* RhAg$_{2}$Ga (space group P4/mmm): SCAN N(E) within ~0.2 eV of E$_{F}$ 0.220 states/eV per atom, average Fermi velocity 6.660 10⁵ m/s